{"compound": "Li2CdTiTe4", "space_group": "I-42m", "system": "neutral Cd monovacancy", "method": "r2SCAN+rVV10", "change in total supercell magnetisation on introducing a vacancy [Bohr magnetons]": 1.7}